Computed values

crystal; system; functional; remark; ¹⁷O C_Q [MHz]
InGaZnO₄ (amorphous, low density, 4.75 g/cm³); "O atom (bonded to 2 In and 1 Ga; 3.77 Å from the defect) at an O vacancy holding one H (charge -1; as H on metal; the missing O was bonded to 2 In and 1 Zn; nearest metals Zn at 1.8 Å, In at 2.3 Å, In at 2.3 Å, Ga at 3.2 Å and Ga at 3.7 Å)"; LAK on r2SCAN geometries; "such values missed their lab check; a learned potential made the glass; metals trap two of the electrons, and in HSE06 such forms are almost never as stable as charge +1"; 4.45